First-principles data

The Mössbauer signal from 189Os nuclei in ScOs3B4 [Cmcm] was studied in DFT-r2SCAN, where its ⟨δ⟩ relative to a ¹⁸⁹Ir Mössbauer source equals 0.05 mm/s.
The Mössbauer signal from 189Os nuclei in Y3Os4Si12 [Cmce] was studied in DFT-r2SCAN, where its ⟨δ⟩ relative to a ¹⁸⁹Ir Mössbauer source equals 0.13 mm/s.
The Mössbauer signal from 189Os nuclei in U2Os3Si5 [C2/c] was studied in DFT-r2SCAN, where its ⟨δ⟩ relative to a ¹⁸⁹Ir Mössbauer source equals -0.23 mm/s.
Within DFT-r2SCAN, the Mössbauer signal from 189Os nuclei in TiOsSi [Ima2] is found to have a ⟨δ⟩ relative to a ¹⁸⁹Ir Mössbauer source of -0.17 mm/s.
The Mössbauer signal from 189Os nuclei in Zr6Os7Ga16 [Fm-3m] was studied in DFT-r2SCAN, where its ⟨δ⟩ relative to a ¹⁸⁹Ir Mössbauer source equals 0.18 mm/s.